| Formula | Symmetry | Case | Theory | Remark | Result | experimental value |
|---|---|---|---|---|---|---|
| FeMoO₄ | F4̄3m | tungsten substitutional on molybdenum, 1 out of 4 | r²SCAN | - | net spin moment of the cell 16 μB; largest spin moment on one atom 3.497 μB | - |
| CoNiPdPt | I$\bar{4}$m2 | - | PBEsol+SOC | - | calculated band gap 0.00 eV | - |
| AsP | P2$_1$/m | - | TASK | - | density of states within about 0.4 eV of the Fermi level 0.108 states/eV per atom | - |
| MoCo3 | Pmmn | (100) surface, 8.0 Å film | optB88-vdW | - | magnetic moment 0.45 μB per atom | - |
| (10$\bar{1}$1) Cr$_8$Ru$_5$ surface | R$\bar{3}$m | 7.9 Å film | SevenNet-l3i5 (machine-learned potential) | - | surface energy 2.36 J/m² | - |
| ZnO | F-43m | Co substituting for Zn, 1 in 16 | DD-r2SCANH | doubtful | calculated widest gap near the Fermi level 1.804 eV | undoped ZnO (zinc blende, F-43m): band gap 3.27 eV |
| (10$\bar{1}$1) Ca$_2$F$_2$S surface | P$\bar{3}$m1 | 9.0 Å film | DFT-LDA | - | calculated band gap 1.09 eV | - |
| La$_2$Pt$_2$Y | P4/mbm | neutral native La interstitial (La$_\text{i}$), 30-atom cell | r²SCAN | - | density of states within about 0.4 eV of the Fermi level 0.854 states/eV per atom | - |